DFT results

- NaBiSSe in R3m, (11-20)-oriented surface, 4.1 Å thick layer: PBE E_vac − E_VBM 4.91 eV
- ZnSnO₃ in C2/m, (001)-oriented surface, 22.6 Å thick layer: PBEsol E_vac − E_VBM 7.78 eV
- Zn4S3Se in P3m1, (11-20) surface, 7.7 Å film: PBEsol E_vac − E_VBM 6.07 eV
- ordered Sn₀.₅Ge₀.₂₅Si₀.₂₅ in R3m, (11-20)-oriented surface, H-passivated thin film, t = 4.3 Å: r2SCAN E_vac − E_VBM 5.07 eV
- rhombohedral GaF₃, (10-10)-oriented surface, 4.3 Å thick layer: PBE E_vac − E_VBM 9.92 eV
- SnSSe in Cm, freestanding sheet, 1L nanosheet: PBE+D3(BJ) (remark: doubtful) E_vac − E_VBM 6.13 eV
- ordered SrZr₀.₅Ti₀.₅O₃ in I4/m, (100)-oriented surface, 8.4 Å thick layer: PBE E_vac − E_VBM 6.01 eV
- AlNbO4 in Cmmm, (100) surface, 9.5 Å film: HSE06 E_vac − E_VBM 7.28 eV
- ordered InSe₀.₅S₀.₅, freestanding sheet: r2SCAN E_vac − E_VBM 6.45 eV
- HgCd2ZnO4 in P3m1, (11-20) surface, 8.7 Å film: vdW-DF2 E_vac − E_VBM 5.86 eV
- HfTiO4 in Pmma, (100) surface, 3.9 Å film: PBE E_vac − E_VBM 7.12 eV
- In2ScAlN4 in Cm, (010) surface, 8.6 Å film: r2SCAN E_vac − E_VBM 5.00 eV
- ilmenite MgSnO₃, (11-20)-oriented surface, 7.9 Å thick layer: LDA E_vac − E_VBM 7.08 eV
- C in Fd-3m, (110)-oriented surface, H-passivated thin film, t = 3.8 Å: PBEsol E_vac − E_VBM 3.85 eV
- GaTe, sheet: LDA E_vac − E_VBM 5.05 eV
- ordered CuGa₀.₅Al₀.₅O₂ in P-3m1, (11-20)-oriented surface, 5.8 Å thick layer: PBEsol E_vac − E_VBM 4.88 eV
- CuPt-ordered In₀.₅Ga₀.₅P, (11-20)-oriented surface, 4.1 Å thick layer: LDA E_vac − E_VBM 5.74 eV
- GaSe, sheet: HSE06 E_vac − E_VBM 5.75 eV
- KNaTe in Pnma, (001)-oriented surface, 4.7 Å thick layer: HSE06@PBE E_vac − E_VBM 3.69 eV
- ordered Sn₀.₅Ge₀.₅S₀.₅Se₀.₅ in Pmc2₁, freestanding sheet, 4-layer slab: LDA (remark: doubtful) E_vac − E_VBM 4.78 eV
- ZrSn₂SeS₅, freestanding sheet: rSCAN (remark: doubtful) E_vac − E_VBM 6.78 eV
- PbC₂O₄ in P-1, freestanding sheet, 1L nanosheet: LAK E_vac − E_VBM 6.14 eV
- InGa2Al2As5 in R3m, (11-20) surface, 6.1 Å film: LDA E_vac − E_VBM 5.31 eV
- CdZn2Te3 in P3m1, (11-20) surface, 6.5 Å film: PBE+D3 E_vac − E_VBM 5.15 eV
- In₂GaP₃ in P3m1, (11-20)-oriented surface, 8.1 Å thick layer: LDA E_vac − E_VBM 5.46 eV
- La₄N₂Se₃ in Pnnm, (100)-oriented surface, 7.2 Å thick layer: PBE E_vac − E_VBM 5.03 eV
- Ge₄H, freestanding sheet: HSE06 E_vac − E_VBM 4.65 eV
- WSSe, freestanding sheet: AM05 (remark: doubtful) E_vac − E_VBM 5.77 eV
- stishovite (SiO2) in P42/mnm, (100) surface, 4.2 Å film: PBE E_vac − E_VBM 8.89 eV [lab value: SiO2 (amorphous): ionisation energy 9.4 eV]
- NbVO₅ in Cm, (010)-oriented surface, 5.6 Å thick layer: PBEsol E_vac − E_VBM 6.51 eV
- ordered In₀.₅Ga₀.₅N in Pmc2₁, (010)-oriented surface, 17.7 Å thick layer: HSE06@PBE E_vac − E_VBM 5.86 eV
- CdMnTe₂ in P3m1, (11-20)-oriented surface, 9.0 Å thick layer: PBEsol (remark: not the ground state) E_vac − E_VBM 4.81 eV